Calculated properties

GGA-PBEsol run on interstitial C at the asymmetric 61.9° grain boundary (1 -5 5)/(-7 -1 1) (Σ17) in bcc Mo, site ranked 1 of 64 from the most stable by a learned potential, 0.71 solute atoms per nm² (remark: not checked against measurements) finished: segregation energy vs. lowest-energy bulk site in Mo (E_seg < 0: bound) = -2.33 eV